DFT results

orthorhombic W₃PdB₃ [Cmcm] | DFT (r2SCAN) (remark: metallic, and in good metals electrons carry most of the heat) | bulk over shear modulus: 1.89 | longitudinal sound speed: 6.09 km/s | transverse sound speed: 3.39 km/s | mean sound speed: 3.78 km/s | Debye temperature: 505 K | minimum lattice thermal conductivity: 1.4 W/(m K)
rhombohedral Sc₈P₃NS₄ [R3̄m] | DFT (r2SCAN) (remark: metallic, and in good metals electrons carry most of the heat) | bulk over shear modulus: 1.41 | longitudinal sound speed: 7.74 km/s | transverse sound speed: 4.68 km/s | mean sound speed: 5.17 km/s | Debye temperature: 595 K | minimum lattice thermal conductivity: 1.4 W/(m K)